RPBE//r2SCAN+rVV10 predicts that the reaction O-Zr(NEtMe)3* + H → O-Zr(NEtMe)2(NMeCHMe)* + H2 (hydrogen abstraction by a radical; following O-H* + Zr(NEtMe)4 → O-Zr(NEtMe)3* + HNEtMe; the grafted Zr is bonded to one O and one OH of the surface) on α-cristobalite SiO2(101) with 4.9 single silanols per nm² (1.63 nm² cell) (remark: not checked against measurements) has a net energy change from isolated reactants to isolated products of -0.98 eV, a reaction energy ΔE from non-interacting reactants to adsorbed products, desorption not included of -0.94 eV and a desorption energy of the gas-phase product of -0.04 eV. RPBE//r2SCAN+rVV10 gives the ligand transfer F* + SiBr(CH3)3 → Br* + SiF(CH3)3, which hands Br to a top Ga atom (originally bonded to 3 F and 2 O) on fluorinated β-Ga₂O₃(010) with 11.6 F/nm² (1.37 nm² cell) (remark: not checked against measurements; the ligand ends on another atom; the surface is metastable, as it has a lower form) an energy of reaction between the separated reactants and the separated products of -0.69 eV and a product desorption energy of -0.56 eV. RPBE//rev-vdW-DF2 gives the elementary step CH₃OH* → CH₃O* + H* on N(CH₃)₂-covered Mo(110) with 4.5 preadsorbed N(CH₃)₂ per nm² (1.12 nm² cell) (remark: not checked against measurements; the layer rearranges into a higher form than its reference, and a lower one may exist) a ΔE_rxn (species adsorbed separately) of -0.90 eV. RPBE//rev-vdW-DF2 predicts that the AlH₃–Cl bond-breaking step AlH₃Cl* → AlH₃* + Cl* on Al-terminated D023-ZrAl₃(110) (remark: this method puts whole depositions too far uphill) has a ΔE_rxn (species adsorbed separately) of -0.37 eV. RPBE//r2SCAN+rVV10 gives the ligand transfer F* + Hacac → acac* + HF, which hands acac to a top Al atom (originally bonded to 5 F) on amorphous AlF3 (1.39 nm² cell) (remark: not checked against measurements; one site of one small amorphous model; the product has a lower form) an energy of reaction between the separated reactants and the separated products of 0.82 eV and a product desorption energy of 1.05 eV. r2SCAN+rVV10 predicts that the reaction Si-O + HBr → Si-Br + H-O of one molecule with one Si-O bond in low-k organosilicate glass (SiCOH) with a 1:3 CH3:Si ratio (Si₃₀C₁₀O₅₅H₃₀ supercell) (at one 1.65 Å bond picked for a low transition state, with the attacked Si bonded to 3 O and 1 C, and the leaving O to 2 Si at an angle of 122° to the bond) (remark: this method missed its lab check on reaction energies; the glass is a bond-switching model) has an overall reaction energy from the free gas molecule and guest-free glass to the product (negative if downhill) of 0.23 eV. rev-vdW-DF2//r2SCAN+rVV10 gives the etch step (*Ge)GeF3 → *GeF + GeF2(g) (GeF2 leaving; once the site has reacted with 2 HF) on H-terminated Ge(111) (one H per surface Ge atom) (1.25 nm² cell) (remark: r2SCAN+rVV10 missed its lab check on desorption; may include the relief of strain in an etched pit) an energy of reaction to form the isolated products of 0.73 eV. r2SCAN+rVV10//rev-vdW-DF2 gives the reaction Al(EtCp)Cl* → AlCl* + (EtCp)* on Al-terminated Ni2Al3(10-11) (remark: this method puts whole depositions too far uphill) a ΔE_rxn (species adsorbed separately) of -0.65 eV. r2SCAN+rVV10 predicts that the etch step *RuO2Cl + *Cl → RuO2Cl2(g) (the Ru is an adatom, and takes Cl from the terrace) on Ru(101̄0) at a terrace loading of 6.5 Cl/nm² (0.92 nm² cell) (remark: not checked against measurements; r2SCAN+rVV10's magnetism here may be an artefact) has an overall reaction energy to the desorbed products of 6.17 eV, an energy change to the adsorbed product in its lowest-energy binding mode found of 0.07 eV and a negative of the adsorption energy of the gaseous product in its most stable adsorbed form found of 6.10 eV. RPBE//rev-vdW-DF2 gives the formation of AlH* and hfac* from AlH(hfac)* on the Cu(111) substrate (hfac: hexafluoroacetylacetonate) (remark: this method puts whole depositions too far uphill) a ΔE_rxn (species adsorbed separately) of 2.25 eV. rev-vdW-DF2 gives the surface reaction WF₆(ads) + Si(CH₃)₃(ads) → WF₅(ads) + SiF(CH₃)₃(ads) on W(110) (remark: this method puts whole depositions too far uphill; an adsorbed state has a lower form, perhaps behind a barrier) a ΔE_rxn (species adsorbed separately) of -1.50 eV. RPBE//r2SCAN+rVV10 predicts that the reaction Cl* + H* → HCl(g) (recombinative desorption) at the two atoms of one dimer (Ge-Cl and Ge-H) on otherwise clean Si(001)-2×1, with its top three layers of Ge (2.36 nm² cell) (remark: not checked against measurements) has an energy change of reaction up to the adsorbed products of 1.26 eV and a desorption energy of the gaseous product of -0.04 eV. HSE06-D3(BJ)//r2SCAN+rVV10 gives the etch step *Ga + *AsH2 + HCl(g) → *Ga-Cl + AsH3(g) (HCl turning AsH2 into AsH3, with its Cl going to Ga; once the site has reacted with 2 HCl) on bare In0.5Ga0.5As(110) (1.46 nm² cell) (remark: not checked against measurements; other bonds change too; the alloy is an ordered stand-in) an E(separated products) − E(separated reactants) at the best site found of -0.56 eV. optB88-vdW//rev-vdW-DF2 predicts that the decomposition of surface-bound NHNH to 2 surface-bound NH fragments on the Rh(100) facet (remark: not checked against measurements) has a ΔE_rxn (species adsorbed separately) of -1.01 eV. RPBE//rev-vdW-DF2 gives the reaction Hf(N(CH3)2)2CpN* + H* → Hf(N(CH3)2)CpN* + HN(CH3)2* on Hf/N-terminated HfN(100) (remark: this method puts whole depositions too far uphill) a ΔE_rxn (species adsorbed separately) of 0.11 eV. rev-vdW-DF2 predicts that the reaction SiFN(CH3)2* → N(CH3)2* + SiF* on Ni/Si-terminated NiSi(010) (axes b < a < c) (remark: not checked against measurements) has a ΔE_rxn (species adsorbed separately) of 0.16 eV. RPBE//rev-vdW-DF2 gives SiI₃CH₂CHCH₂* → SiI₂CH₂CHCH₂* + I* on Co/Si-terminated CoSi₂(110) (remark: not checked against measurements) a ΔE_rxn (species adsorbed separately) of -1.38 eV. rev-vdW-DF2 gives SiHC(CH₃)(NCH₃)₂* → SiC(CH₃)(NCH₃)₂* + H* on Ni(111) (remark: not checked against measurements) a ΔE_rxn (species adsorbed separately) of -0.12 eV. RPBE//rev-vdW-DF2 gives dissociation of adsorbed CH₃CHCH into CH₃CCH* and H* on Si-terminated Mo₅Si₃(110) (remark: not checked against measurements) a ΔE_rxn (species adsorbed separately) of -0.33 eV. rev-vdW-DF2 predicts that the reaction H2* → 2 H* on Ru/Si-terminated CsCl-type RuSi(110) precovered with 8.2 Cl per nm² (0.97 nm² cell) (remark: not checked against measurements; the layer rearranges into a higher form than its reference, and a lower one may exist; the surface itself rearranges; the layer rearranges into a lower form than its reference; the layer has a lower arrangement that the search missed; the search may have missed a lower arrangement of the layer) has a ΔE_rxn (species adsorbed separately) of 0.40 eV. rev-vdW-DF2//r2SCAN+rVV10 gives the reaction OH* + MeOH → OMe* + H2O (surface group's replacement) on hydroxylated Y₂O₃(111) (bixbyite) with 3.1 μ-OH per nm² (1.94 nm² cell) (remark: not checked against measurements; the product isn't quite the equation's) a net energy change from isolated reactants to isolated products of -0.01 eV, a reaction energy ΔE from non-interacting reactants to adsorbed products, desorption not included of -1.01 eV and a desorption energy of the gas-phase product of 1.00 eV. r2SCAN+rVV10//rev-vdW-DF2 predicts that the surface reaction cyclo[C(CH₃)(SiCl)CHCHCHCH]* -> cyclo[C(CH₃)(Si)CHCHCHCH]* + Cl* on Si-terminated ZrSi₂(021) (cell setting with c < a < b) (remark: not checked against measurements) has a ΔE_rxn (species adsorbed separately) of -0.99 eV. RPBE//rev-vdW-DF2 predicts that the reaction SiClCH3* → CH3* + SiCl* on Mo/Si-terminated tetragonal MoSi2(110) (remark: not checked against measurements) has a ΔE_rxn (species adsorbed separately) of 0.55 eV. rev-vdW-DF2 gives the step cyclo[CH(CH₃)CH₂CH₂CH₂CH₂]* → cyclo[C(CH₃)CH₂CH₂CH₂CH₂]* + H* on silicon-terminated HfSi(210) (axes b < c < a) (remark: not checked against measurements) a ΔE_rxn (species adsorbed separately) of 0.52 eV. optB88-vdW//rev-vdW-DF2 gives NH* + O* → OH* + N* on Pt(111) (remark: not checked against measurements) a ΔE_rxn (species adsorbed separately) of 0.38 eV. rev-vdW-DF2 on r2SCAN+rVV10 geometries gives the reaction Ti-O + H2 → Ti-H + H-O of one molecule with one Ti-O bond in SrTiO₃ (amorphous) (at one 1.98 Å bond picked for a low transition state, with the attacked Ti bonded to 5 O, and the leaving O to 3 Ti and 1 Sr at angles of 96°, 107° and 156° to the bond) (remark: the same calculation in r2SCAN+rVV10 missed its lab check on reaction energies; a learned potential made the glass; other bonds change too; the search is unsure in glasses with a metal; reducing the cations instead may be far more favourable; the attacked bond doesn't fully break) an overall reaction energy from the free gas molecule and guest-free glass to the product (negative if downhill) of 0.36 eV. PBE0-D3(BJ) on r2SCAN+rVV10 geometries predicts that the reaction Si-C + CH3OH → Si-OCH3 + H-C of one molecule with one Si-C bond in amorphous SiBCN network in which 8% of the atoms are hydrogen (simulation cell Si₂₈B₂₄N₅₄C₈H₁₀) (at one 1.82 Å bond picked for a low transition state, with the attacked Si bonded to 3 N and 1 C, and the leaving C to 1 B and 2 Si at angles of 106° and 133° to the bond) (remark: the same calculation in r2SCAN+rVV10 missed its lab check on reaction energies; the glass is a bond-switching model; other bonds change too; this glass's gap and easiest reactions may be those of defects; the attacked bond doesn't fully break; counted from a lower form of the glass) has an overall reaction energy from the free gas molecule and guest-free glass to the product (negative if downhill) of -0.85 eV. optB88-vdW//rev-vdW-DF2 gives CH₂CH(CH₂)O* → CH₂CHCH₂* + O* on Ir(100) (remark: not checked against measurements) a ΔE_rxn (species adsorbed separately) of -0.25 eV. r2SCAN on r2SCAN+rVV10 geometries gives the reaction Si-CH3 + HBr → Si-Br + CH4 of one molecule with one Si-CH3 bond in hydrogenated amorphous silicon carbide (SiC:H) with 42% H (modelled as Si40C44H60) (at one 1.89 Å bond picked as typical, with the attacked Si bonded to 3 C and 1 Si, and the leaving C to 3 H and 1 Si at angles of 107°, 107° and 119° to the bond) (remark: the same calculation in r2SCAN+rVV10 missed its lab check on reaction energies; the glass is a bond-switching model) a reaction energy E_rxn (w.r.t. the isolated molecule and bare glass, by-product outgassed, negative if downhill) of -1.18 eV. rev-vdW-DF2 on r2SCAN+rVV10 geometries gives the reaction As-Se + HCl → As-Cl + H-Se of one molecule with one As-Se bond in amorphous As2Se3 (at one 2.42 Å bond picked for a low transition state, with the attacked As bonded to 3 Se, and the leaving Se to 2 As at an angle of 105° to the bond) (remark: the same calculation in r2SCAN+rVV10 missed its lab check on reaction energies; a learned potential made the glass; the attacked bond doesn't fully break) an overall reaction energy from the free gas molecule and guest-free glass to the product (negative if downhill) of -0.07 eV. r2SCAN+rVV10 predicts that the reaction C2H5* → H* + C2H4(g) (β-hydride elimination; the group's β H atom goes to the Si atom that bore the alkyl) at the two atoms of one dimer (Si-C2H5 and Si-H) on otherwise H-covered 3C-SiC(001)-2×1 (1.52 nm² cell) (remark: not checked against measurements; other bonds change too) has a reaction energy with products at infinite separation of 3.06 eV, an energy change of reaction up to the adsorbed products of 2.85 eV and a desorption energy of the gaseous product of 0.21 eV. r2SCAN+rVV10 predicts that the reaction Al-O + HF → Al-F + H-O of one molecule with one Al-O bond in LaAlO₃ (amorphous) (lowest found in a search over such bonds) (remark: this method missed its lab check on reaction energies; a learned potential made the glass; the search is unsure in glasses with a metal; the attacked bond doesn't fully break) has an overall reaction energy from the free gas molecule and guest-free glass to the product (negative if downhill) of -2.16 eV.